crystal; case; functional; remark; result
β-Si3N4(0001) with a NH2 coverage of 6.0 nm⁻² and a NH coverage of 6.0 nm⁻²; "etch step (*N)2Si(OH)2 + H2O(g) → (*N)Si(OH)3 + *NH (H2O breaking the Si-N back bond; once the site has reacted with 1 H2O; the site also has a dative bond to *NH2), surface area of 1.50 nm² per cell"; transition-state theory on rev-vdW-DF2//r2SCAN+rVV10; "r2SCAN+rVV10 missed its lab check on barriers; a higher saddle may lie on the way; a lower path may exist"; "log10 r (r in s⁻¹ per free site) from the gas phase at 1 Torr, 25 °C -9.3; log10 r (r in s⁻¹ per free site) from the gas phase at 1 Torr, 250 °C -4.6; log10 r (r in s⁻¹ per free site) from the gas phase at 1 Torr, 600 °C -2.0; log10 of the kinetic constant in s⁻¹ for the adsorbed molecule passing over the barrier at 25 °C -7.3; log10 of the kinetic constant in s⁻¹ for the adsorbed molecule passing over the barrier at 250 °C 0.9; log10 of the kinetic constant in s⁻¹ for the adsorbed molecule passing over the barrier at 600 °C 5.2"
(101)-oriented SiO2 in the alpha-cristobalite phase with 4.9 surface F atoms per nm²; "etch step (*O)2SiF2 + HF(g) → (*O)SiF3 + *OH (HF breaking the Si-O back bond; once the site has reacted with 1 HF), simulation cell of 1.63 nm²"; transition-state theory on HSE06-D3(BJ)//r2SCAN+rVV10 with a CCSD(T) cluster correction; r2SCAN+rVV10 missed its lab check on barriers; "log₁₀ of the barrier-crossing rate (s⁻¹ per free site) from the gas phase at 25 °C and 1 Torr -16.4; log₁₀ of the barrier-crossing rate (s⁻¹ per free site) from the gas phase at 250 °C and 1 Torr -8.4; log₁₀ of the barrier-crossing rate (s⁻¹ per free site) from the gas phase at 600 °C and 1 Torr -4.1; log base 10 of the per-second reaction rate constant of the adsorbed species at 25 °C -9.0"
H-covered Si(111) with one adatom bound to each topmost Si; etch step (*Si)GeHCl2 + H2O(g) → *SiH + GeHCl2(OH)(g) (H2O breaking the last Ge-Si back bond), simulation cell of 1.15 nm²; transition-state theory on r2SCAN+rVV10; this method missed its lab check on barriers; "log₁₀ of the barrier-crossing rate (s⁻¹ per free site) from the gas phase at 25 °C and 1 Torr -26.7; log₁₀ of the barrier-crossing rate (s⁻¹ per free site) from the gas phase at 250 °C and 1 Torr -14.3; log₁₀ of the barrier-crossing rate (s⁻¹ per free site) from the gas phase at 600 °C and 1 Torr -7.6; log base 10 of the per-second reaction rate constant of the adsorbed species at 25 °C -21.8; log base 10 of the per-second reaction rate constant of the adsorbed species at 250 °C -7.9; log base 10 of the per-second reaction rate constant of the adsorbed species at 600 °C -0.6"
otherwise H-covered 4H-SiC(11-20); "reaction H2(g) + Cl* → H* + HCl(g) (exchange with a surface group; the two bonds swap partners) at a surface Si atom, co-adsorbed H on an adjacent C, slab supercell with 1.07 nm² surface area per side"; transition-state theory on r2SCAN+rVV10; not checked against measurements; "log10 r (r in s⁻¹ per free site), from the gas phase at 1 Torr and 1100 °C -4.2; log10 r (r in s⁻¹ per free site), from the gas phase at 1 Torr and 1350 °C -2.9; log10 r (r in s⁻¹ per free site), from the gas phase at 1 Torr and 1600 °C -1.9"
clean Si(001)-(2×1) with a single substitutional Sb in the top layer, at the nearest equivalent site not directly bonded to the reaction site; reaction SiH2Cl2(g) → SiHCl2* + H* (dissociative adsorption) at the two atoms of one dimer (bare Si and bare Si), A = 2.36 nm² per surface cell; transition-state theory on r2SCAN+rVV10; this method missed its lab check on barriers; "log10 r (r in s⁻¹ per free site), from the gas phase at 1 Torr and 400 °C 2.4; log10 r (r in s⁻¹ per free site), from the gas phase at 1 Torr and 600 °C 2.2; log10 r (r in s⁻¹ per free site), from the gas phase at 1 Torr and 800 °C 2.1; log10 r (r in s⁻¹ per free site), from the gas phase at 1 Torr and 1000 °C 2.1; log10[k(400 °C)/s⁻¹], starting from the adsorbed state 10.7; log10[k(600 °C)/s⁻¹], starting from the adsorbed state 11.0"
otherwise hydrogen-terminated Si(001) 2x1 surface with rebonded SB-type steps; "reaction Ge2H6(g) → GeH3* + GeH3* (dissociative adsorption; GeH3 goes to the Ge atom and GeH3 to the Si atom) at two neighbouring rebonded atoms at a step's foot (bare Si and bare Ge), A = 4.73 nm² per surface cell"; transition-state theory on r2SCAN+rVV10; this method missed its lab check on barriers; "log10 r (r in s⁻¹ per free site), from the gas phase at 1 Torr and 400 °C 1.7; log10 r (r in s⁻¹ per free site), from the gas phase at 1 Torr and 600 °C 1.7; log10 r (r in s⁻¹ per free site), from the gas phase at 1 Torr and 800 °C 1.8; log10 r (r in s⁻¹ per free site), from the gas phase at 1 Torr and 1000 °C 1.8; log10[k(400 °C)/s⁻¹], starting from the adsorbed state 8.4; log10[k(600 °C)/s⁻¹], starting from the adsorbed state 9.3"
Ge(111), with one Cl on each top Ge atom; etch step (*Ge)3GeCl + MeOH(g) → (*Ge)3Ge(OCH3) + HCl(g) (MeOH replacing Cl), 1.25 nm² cell; transition-state theory on rev-vdW-DF2//r2SCAN+rVV10; r2SCAN+rVV10 missed its lab check on barriers; "log₁₀ of the barrier-crossing rate (s⁻¹ per free site) from the gas phase at 25 °C and 1 Torr -14.4; log₁₀ of the barrier-crossing rate (s⁻¹ per free site) from the gas phase at 250 °C and 1 Torr -8.1; log₁₀ of the barrier-crossing rate (s⁻¹ per free site) from the gas phase at 600 °C and 1 Torr -4.6; log base 10 of the per-second reaction rate constant of the adsorbed species at 25 °C -6.9; log base 10 of the per-second reaction rate constant of the adsorbed species at 250 °C 0.2"
clean Si(001)-(2×1) with a subsurface P atom under the reaction site; reaction SiH4(g) → SiH3* + H* (dissociative adsorption) at the two atoms of one dimer (bare Si and bare Si), A = 2.36 nm² per surface cell; transition-state theory on r2SCAN+rVV10; this method missed its lab check on barriers; "log10 r (r in s⁻¹ per free site), from the gas phase at 1 Torr and 400 °C 3.2; log10 r (r in s⁻¹ per free site), from the gas phase at 1 Torr and 600 °C 3.2; log10 r (r in s⁻¹ per free site), from the gas phase at 1 Torr and 800 °C 3.2; log10 r (r in s⁻¹ per free site), from the gas phase at 1 Torr and 1000 °C 3.2; log10[k(400 °C)/s⁻¹], starting from the adsorbed state 10.2; log10[k(600 °C)/s⁻¹], starting from the adsorbed state 10.6"